Simulation summary

P63mc KSnAs(10-10) on Pm-3m CsPbCl3(100); r2SCAN+rVV10 with HSE06 band edges (remark: this method missed its lab check); conduction band offset (KSnAs relative to CsPbCl<sub>3</sub>) 0.46 eV
MgS [P6<sub>3</sub>mc, hexagonal], CB electrons; r2SCAN+SOC; peak thermoelectric power factor per relaxation time at room temperature 6.5 ×10¹⁰ W/(m K² s); peak thermoelectric power factor per relaxation time at 600 K 23 ×10¹⁰ W/(m K² s); peak thermoelectric power factor per relaxation time at 900 K 46 ×10¹⁰ W/(m K² s)
CuAu-ordered Ga<sub>0.5</sub>Al<sub>0.5</sub>N; DFT (r2SCAN) (remark: signs depend on the cell's orientation); linear electrooptic coefficient r51 (electronic only) 0.40 pm/V; linear electrooptic coefficient r13 (electronic only) 0.40 pm/V
T-YTaO<sub>4</sub> [I4<sub>1</sub>/a, tetragonal], point defect V<sub>Ta</sub>; r2SCAN with HSE06 band edges; unpaired electron number in the q = +3 state 2; unpaired electron number in the q = -3 state 0.00